Q: What does optB88-vdW//rev-vdW-DF2 give for the dissociation of adsorbed SiH<sub>3</sub>CH<sub>3</sub> into adsorbed SiH<sub>2</sub>CH<sub>3</sub> and H on Ni/Si-terminated NiSi(111) at a preadsorbed Si coverage of 2.6 nm⁻² (1.16 nm² cell) (remark: the same calculation in rev-vdW-DF2 missed its lab check on clean surfaces' barriers)?
A: The activation energy from the adsorbed reactant is 0.39 eV, the activation energy of the reverse reaction from the separately adsorbed products is 1.11 eV, the apparent activation energy relative to the gas-phase reactant is 0.00 eV and the ΔE<sub>a</sub>,app (covered − clean), with gas-phase reference states is 0.14 eV.

Task: estimate the RPBE//rev-vdW-DF2 result for the reaction Rh(CH2CHCHCH2)(Cp)* → Rh(CH2CHCCH2)(Cp)* + H* on Rh(211) precovered with 1.7 (Cp) per nm² (1.78 nm² cell) (remark: the layer rearranges into a higher form than its reference, and a lower one may exist; the search may have missed a lower arrangement of the layer; the reactant is unbound in this method, so this means little).
Answer: activation energy from the adsorbed reactant 1.02 eV

Task: estimate the RPBE//rev-vdW-DF2 result for CH<sub>2</sub>C* → CH<sub>2</sub>* + C* on Ir(100).
Answer: activation energy from the adsorbed reactant 1.44 eV

Q: What does r2SCAN+rVV10//rev-vdW-DF2 give for the reaction AlH(CH3)2* → Al(CH3)2* + H* on Al-terminated RuAl(100) precovered with 2.5 Me-amd per nm² (1.61 nm² cell, Me-amd: N,N'-dimethylacetamidinate) (remark: the same calculation in rev-vdW-DF2 missed its lab check on clean surfaces' barriers)?
A: The activation energy from the adsorbed reactant is 1.15 eV, the activation energy of the reverse reaction from the separately adsorbed products is 0.49 eV and the apparent activation energy relative to the gas-phase reactant is -0.86 eV.

Q: What does r2SCAN+rVV10//rev-vdW-DF2 give for MoH2Cp2* → MoH2(Cp)* + (Cp)* on Mo(110) precovered with 6.8 O per nm² (1.75 nm² cell) (remark: the same calculation in rev-vdW-DF2 missed its lab check on clean surfaces' barriers; an adsorbate's ring lies on the surface, and has nearly left its metal)?
A: The activation energy from the adsorbed reactant is 0.34 eV.

Task: estimate the optB88-vdW//rev-vdW-DF2 result for the reaction HfCpCl* → HfCl* + (Cp)* on Si-terminated HfSi(210) (axes b < c < a) (remark: the same calculation in rev-vdW-DF2 missed its lab check; a much lower path may exist).
Answer: activation energy from the adsorbed reactant 1.98 eV

Q: What does optB88-vdW//rev-vdW-DF2 give for the reaction TiO* → Ti* + O* on N/Ti-terminated TiN(100) (remark: the same calculation in rev-vdW-DF2 missed its lab check)?
A: The activation energy from the adsorbed reactant is 2.29 eV.

Task: estimate the r2SCAN+rVV10//rev-vdW-DF2 result for AlHI(ads) → AlI(ads) + H(ads) on Al-terminated NiAl(100) (remark: the same calculation in rev-vdW-DF2 missed its lab check).
Answer: activation energy from the adsorbed reactant 0.45 eV